Simulation summary

[r²SCAN+rVV10] a free-standing (010) film of 6 cation layers cut from polar orthorhombic (Pca21) ZrO2, polar axis c, with 1 H2O taken up on each face per 27 Å² cell (remark: the same calculation in HSE06 missed its lab check; sensitive to the arrangement of H; the k-mesh can miss a band edge): ionisation energy (from the bulk band edge, mean of both faces) = 6.91 eV
[r²SCAN+rVV10] slab model of the tetragonal HfO2 (112) surface (P42/nmc, free-standing, 12 cation layers), 3.6 x 3.6 x 5.2 Å reference cell for hkl, uncovered surfaces, symmetry kept fixed (remark: not checked against measurements; keeps its phase only while its symmetry is held; the k-mesh can miss a band edge): ionisation energy (mean of both faces) = 5.61 eV, electron affinity (mean of both faces) = 1.45 eV, theoretical band gap (counting any surface states) = 4.15 eV
[r²SCAN+rVV10] vacuum-separated Hf0.5Zr0.5O2 (001) slab containing 6 cation planes and constructed from the antipolar orthorhombic structure (space group Pbca), hkl relative to a 10.0 Å × 5.2 Å × 5.1 Å cell, alternating Hf and Zr cation planes, each surface covered with 2 H2O per 53 Å² cell (remark: not checked against measurements; sensitive to the arrangement of H; the k-mesh can miss a band edge): ionisation energy (mean of both faces) = 6.45 eV, electron affinity (mean of both faces) = 1.80 eV, theoretical band gap (counting any surface states) = 4.65 eV